DFT results

Within r2SCAN, ordered Sr₀.₅Ca₀.₅F₂(01-12) (space group #166) (outermost layer 2 F, subsurface SrCa, from the bulk band edges) is found to have a VBM depth below vacuum of 8.24 eV. Within r2SCAN+rVV10, ordered Mg₀.₂₅Hg₀.₇₅Se(110) (space group #215) (outermost layer Hg₂Se₂, subsurface MgHgSe₂, from the bulk band edges) is found to have a VBM depth below vacuum of 5.87 eV. A (11-20)-oriented surface of calciotantite (CaTa₄O₁₁) (outermost layer 2 O, subsurface half a layer of O, 2 Ta, 2 O, Ta and 2 O, from the bulk band edges) was studied in HSE06, where its VBM depth below vacuum equals 8.91 eV. C₂₀H₃₂CdN₄O₆S₂(110) (space group #2) (outermost layer OH₂, subsurface OH₂ and CH, from the bulk band edges) was studied in r2SCAN+rVV10, where its VBM depth below vacuum equals 6.00 eV. Within r2SCAN, the (010) surface of Al2GeO5 (space group Cmcm) (ending in 2 O over 2 Al, from the bulk band edges) is found to have a VBM depth below vacuum of 8.72 eV. Within r2SCAN+rVV10, Bi(TeO₃)I(210) (space group #14) (outermost layer TeO (out of BiTeO₂), subsurface half a layer of O, Te, half a layer of I, O, half a layer of O, half a layer of I, half a layer of O, BiO (out of BiTeO₂) and Bi, from the bulk band edges) is found to have a VBM depth below vacuum of 6.05 eV. InGeSbO₆(100) (space group #102) (outermost layer 2 O, subsurface O, from the bulk band edges) was studied in r2SCAN, where its VBM depth below vacuum equals 8.26 eV. Within HSE06, rock-salt rubidium fluoride(110) (space group #225) (outermost layer RbF, subsurface RbF, from the bulk band edges) is found to have a VBM depth below vacuum of 7.28 eV. The (010) surface of SnGe3Te4 (space group Pmn21) (ending in Ge over SnTe4, from the bulk band edges) was studied in HSE06, where its VBM depth below vacuum equals 4.29 eV. VB₂O₄(110) (space group #15) (outermost layer O, subsurface B, from the bulk band edges) was studied in HSE06, where its VBM depth below vacuum equals 5.89 eV. Within r2SCAN+rVV10, ordered Mg₀.₂₅Hg₀.₂₅Cd₀.₅S(101) (space group #121) (outermost layer half a layer of Hg, subsurface S, from the bulk band edges) is found to have a VBM depth below vacuum of 6.73 eV. Rb₂Cu₂TiS₄(001) (space group #132) (outermost layer half a layer of Rb, subsurface 2 S, from the bulk band edges) was studied in r2SCAN (remark: The ionisation energy lies outside the usual range, so it may be wrong), where its VBM depth below vacuum equals 1.70 eV. Within r2SCAN, Sr₂PrCu₂GaO₇(310) (space group #46) (outermost layer Cu, subsurface Sr, from the bulk band edges) (remark: 4f levels left out) is found to have a VBM depth below vacuum of 4.05 eV. The (110) surface of MgCdSn2P4 (space group I-4) (ending in CdSnP2 over MgSnP2, from the bulk band edges) was studied in HSE06, where its VBM depth below vacuum equals 5.82 eV. Ba₃Sc₂O₅S(112) (space group #123) (outermost layer Sc, subsurface Ba, from the bulk band edges) was studied in HSE06, where its VBM depth below vacuum equals 3.26 eV. Within HSE06, a (100)-oriented surface of zinc selenite (ZnSeO₃) (space group #61) (outermost layer O, subsurface Se, from the bulk band edges) is found to have a VBM depth below vacuum of 8.26 eV. Within r2SCAN, gamma-lithium orthothiophosphate(100) (outermost layer Li, subsurface S, from the bulk band edges) is found to have a VBM depth below vacuum of 6.34 eV. Li₅NBr₂(100) (space group #71) (outermost layer Li₅NBr₂, subsurface Li₅NBr₂, from the bulk band edges) was studied in r2SCAN, where its VBM depth below vacuum equals 4.30 eV. The (103) surface of Ba3In2O6 (space group I4/mmm) (ending in Ba over 2 O, from the bulk band edges) was studied in HSE06, where its VBM depth below vacuum equals 3.81 eV. Within r2SCAN+rVV10, C₄H₁₂CaO₁₀(010) (space group #2) (outermost layer H, subsurface H and H, from the bulk band edges) is found to have a VBM depth below vacuum of 5.70 eV. Within r2SCAN, Ca₃AsN(001) (space group #62) (outermost layer 2 Ca, subsurface Ca, from the bulk band edges) is found to have a VBM depth below vacuum of 1.93 eV. ScCrS₃(0001) (space group #148) (outermost layer Cr, subsurface 3 S, from the bulk band edges) was studied in r2SCAN, where its VBM depth below vacuum equals 7.35 eV. A (001)-oriented surface of dilithium naphthalenedicarboxylate (C₁₂H₆Li₂O₄) (space group #14) (outermost layer H, subsurface O, from the bulk band edges) was studied in r2SCAN+rVV10, where its VBM depth below vacuum equals 5.89 eV. A (010)-oriented surface of In(SeO₃)(OH) (space group #2) (outermost layer 2 O, subsurface Se, from the bulk band edges) was studied in HSE06, where its VBM depth below vacuum equals 7.87 eV. zircon-type erbium orthovanadate(100) (outermost layer O, subsurface ErVO₂, from the bulk band edges) was studied in r2SCAN (remark: 4f levels left out), where its VBM depth below vacuum equals 8.04 eV. Within HSE06, the (112) surface of Sr4CaTe5 (space group I4/mmm) (ending in SrTe over SrTe and CaTe, from the bulk band edges) is found to have a VBM depth below vacuum of 4.87 eV. A (110)-oriented surface of cobalt antimony sulfide (CoSbS) (space group #198) (outermost layer half a layer of S, subsurface Co, from the bulk band edges) was studied in r2SCAN, where its VBM depth below vacuum equals 5.25 eV. Within HSE06, cubic perovskite caesium germanium bromide(310) (outermost layer half a layer of CsGeBr, subsurface 2 Br, from the bulk band edges) is found to have a VBM depth below vacuum of 4.20 eV. Within HSE06, the (101) surface of HoVO4 (space group I41/amd) (ending in Ho over 2 O, from the bulk band edges) (remark: 4f levels left out) is found to have a VBM depth below vacuum of 6.82 eV.